Simulation summary

1. Pd (space group Fm-3m), I at a vacancy trap site, I adjacent to 12 Pd: RPBE on rescaled r²SCAN geometries (remark: not checked against measurements; run without spin, though r2SCAN would give the crystal moments; the small cell strains the interstitial, raising its energy) E_b of interstitial I to the vacancy (no ZPE, E_b > 0 for attraction) 4.33 eV, vacancy trap binding energy for the iodine interstitial (attraction positive, r2SCAN ZPVE included) 4.35 eV
2. Ni2Al3 (space group P-3m1), bound I–vacancy pair, with the vacancy on the Ni site,, I with 4 Ni and 5 Al neighbors, one Al leaving its site to form the antisite Al_Ni: RPBE on rescaled r²SCAN geometries (remark: not checked against measurements; the lowest interstitial has a host atom off its site, which may take a high barrier to reach; in the undisturbed crystal it would dissolve less, bind to vacancies much more strongly and perhaps move faster) E_b of interstitial I to the vacancy (no ZPE, E_b > 0 for attraction) 1.24 eV, vacancy trap binding energy for the iodine interstitial (attraction positive, r2SCAN ZPVE included) 1.24 eV
3. HfN (space group Fm-3m), bound I–vacancy pair, with the vacancy on the N site,, I adjacent to 6 Hf and 12 N: PBEsol on rescaled r²SCAN geometries (remark: not checked against measurements; the lowest interstitial has a host atom off its site, which may take a high barrier to reach; the small cell strains the interstitial, raising its energy; the small cell strains the trapped impurity, raising its energy) E_b of interstitial I to the vacancy (no ZPE, E_b > 0 for attraction) 6.17 eV, vacancy trap binding energy for the iodine interstitial (attraction positive, r2SCAN ZPVE included) 6.17 eV
4. IrSi (space group Pnma), I trapped at a vacancy of Si, I next to 6 Ir and 4 Si: PBEsol on rescaled r²SCAN geometries (remark: not checked against measurements; the lowest interstitial has a host atom off its site, which may take a high barrier to reach; the small cell strains the interstitial, raising its energy) E_b of interstitial I to the vacancy (no ZPE, E_b > 0 for attraction) 5.46 eV, vacancy trap binding energy for the iodine interstitial (attraction positive, r2SCAN ZPVE included) 5.46 eV